- gas-phase dissociative ionization e⁻ + Cu(acac)(N2) → Cu(N2) + acac⁺ (rearranged) + 2 e⁻, acac: acetylacetonato: PBE0-D3(BJ)//ωB97X-D3(BJ) (remark: not checked against measurements; a ligand is only loosely held, with no true bond) thermochemical threshold energy at 0 K 12.42 eV
- native oxide of tungsten, modeled as amorphous WO₃ with 4.1 OH per nm², reaction O-H* + MoO2Cl2 → O-MoO2Cl* + HCl at a full inhibitor layer of (dimethylamino)trimethylsilane (bound by SiMe3(NMe2) + H* → SiC3H9* + C2H7N; 2.7 per nm²), less one molecule per cell,, slab cell with a surface area of 1.46 nm²: r2SCAN+rVV10 (remark: one patch of a glass that a learned potential made) reacting H-Cl distance at the transition state 1.44 Å, reacting Mo-O distance at the transition state 1.91 Å, reacting O-H distance at the transition state 1.31 Å, reacting Mo-Cl distance at the transition state 2.92 Å
- hydroxylated (0001) surface of α-Al₂O₃ at a bridging OH coverage of 15.3 nm⁻², band of the bend of OH bonded to two Al and Hf (the lower in wavenumber of 2 such; 2 modes per cell) at the reacting site after the step O-HfCl3* + H2O → O-HfCl2(OH)* + HCl (earlier: HfCl4 binds at O-H and loses Cl as HCl), A_cell = 1.4 nm²: PBEsol (remark: not checked against measurements; the product may have lower forms; less sure, as it couples to atoms that were held) infrared intensity (per cell, field normal to the surface) 3.5 km/mol
- amorphous In-Ga-Zn-O (In:Ga:Zn = 2:1:2), O atom (bonded to 1 In and 3 Zn at 1.91 to 2.15 Å), defect-free quenched configuration #3: HSE06 on r2SCAN geometries (remark: such values missed their lab check; a learned potential made the glass; the sign means little, as η is near 1) quadrupole coupling C_Q of ¹⁷O 2.62 MHz